r2SCAN meta-GGA gives BeAu2I3Br [Cm] (remark: doubtful: this method may have relaxed the cell to another structure than the given one) a hole effective mass (harmonic mean over directions) of 0.734 m₀. HSE06 hybrid DFT predicts that MgYPtGe2 (magnesium yttrium platinum germanide) [I-4m2] has a single-crystal elastic constant C33 of 194.5 GPa, a single-crystal elastic constant C44 of 67.36 GPa, a Poisson's ratio (Voigt–Reuss–Hill average) of 0.270, a longitudinal acoustic velocity (polycrystalline average) of 4.755 km s⁻¹, a polycrystalline shear wave velocity of 2.668 km s⁻¹ and a Debye temperature from elastic constants of 333.6 K. r2SCAN meta-GGA predicts that Sc2GaAlN4 (scandium gallium aluminum nitride) [P3m1] has an enthalpy of formation of -1.4 eV/atom. PET-MAD-S 1.6 (machine-learned potential) gives Ag2Hg4B2Se3S5 [P1] an enthalpy of formation of -0.3 eV/atom. HSE06 hybrid DFT gives Cd4GeS5 [I4/mmm] a V/N of 20 Å³ per atom. HSE06 hybrid DFT predicts that BSi2Sb [I-42d] (remark: doubtful: it includes the strain energy of another functional's geometry) has an enthalpy of formation of 0.1 eV/atom. DFT (PBEsol) predicts that intermetallic ZrOsGa [P-62m] has a ρ(300 K) of 72 μΩ-cm. PET-MAD-S 1.6 (machine-learned potential) gives Pb4SSe2Te [P4/mmm] (+0.5% (001) biaxial strain) a V/N of 31 Å³ per atom.